We ran rev-vdW-DF2 on Cu2SO4 (space group P2/c) and found that its effective mass of electrons is 0.69 mₑ.
When KClF6 (space group R-3m) (+0.8% isotropic strain within the (11-20) plane) is calculated with BLYP+D3 (remark: doubtful), the effective mass of electrons is 1.49 mₑ.
We ran r²SCAN+D3(BJ) on C4H4I2HgN2 (space group C2/c) (constrained to the C4H4Br2HgN2 lattice) and found that its effective mass of electrons is 1.32 mₑ.
When C4H12CuN2O4 (space group P2_1/c) is calculated with PBEsol+D3(BJ), the effective mass of electrons is 4.71 mₑ.
We ran PBEsol on InCs2H5 (space group P4/mmm) (uniaxial [110] strain of -1%) and found that its effective mass of electrons is 0.39 mₑ.
We ran HSE06 on RbIBr2 (space group R-3m) and found that its effective mass of electrons is 0.76 mₑ.
We ran LAK on SnFeBe4 (space group F-43m) (remark: doubtful) and found that its effective mass of electrons is 0.20 mₑ.
We ran HSE06+D3(BJ) on C24H12Cl6 (space group P-1) and found that its effective mass of electrons is 2.16 mₑ.
When rhombohedral S is calculated with LDA (remark: doubtful: it relaxed to a cell whose proportions differ from the given one's by over 8%), the effective mass of electrons is 0.49 mₑ.
We ran PBEsol+D3 on Al2SeS (space group R3m) and found that its effective mass of electrons is 0.44 mₑ.
When SbOBr (space group P4/nmm) (+4.5% biaxial strain in (001), no Poisson relaxation) is calculated with rev-vdW-DF2, the effective mass of electrons is 0.35 mₑ.
We ran r2SCAN on AlInN2 (space group Pca2_1) (constrained to the GaAlN2 lattice) and found that its effective mass of electrons is 0.27 mₑ.
We ran rVV10 on C4H12F4O2Se2Sn2 (space group P-1) and found that its effective mass of electrons is 1.20 mₑ.
When Al2GaAs3 (space group P3m1) (+1.2% isotropic strain within the (0001) plane) is calculated with PBEsol, the effective mass of electrons is 0.07 mₑ.
When ICl3 (space group P-1) (at a pressure of 1 GPa) is calculated with r²SCAN+rVV10 (remark: doubtful), the effective mass of electrons is 0.60 mₑ.
When MgHg2Zn3Te6 (space group Pmm2) is calculated with SCAN+rVV10, the effective mass of electrons is 0.06 mₑ.
We ran r2SCAN on Lu2Ba2O5 (space group Ima2) (+0.75% isotropic strain within the (100) plane) and found that its effective mass of electrons is 0.52 mₑ.
We ran OFR2 on TaTlF6 (space group R-3m) and found that its effective mass of electrons is 0.89 mₑ.
When CO2 (space group Pa-3) (at a pressure of 1 GPa) is calculated with r²SCAN+D4, the effective mass of electrons is 0.71 mₑ.
We ran rev-vdW-DF2 on MoW3Se4Te4 (space group Cm) (uniaxial [100] strain of +1%) (remark: doubtful) and found that its effective mass of electrons is 0.54 mₑ.
We ran HLE17 on CaRbSbBr6 (space group P-31m) and found that its effective mass of electrons is 1.53 mₑ.
We ran r2SCAN on TaYO4 (space group P-4m2) (remark: doubtful) and found that its effective mass of electrons is 0.74 mₑ.
We ran r²SCAN+rVV10 on C14H26PdO6 (space group P-1) (remark: doubtful) and found that its effective mass of electrons is 5.36 mₑ.
When La2STeH2 (space group P-3m1) (+3% axial strain along [1-100] at fixed cross-section) is calculated with PBEsol, the effective mass of electrons is 0.33 mₑ.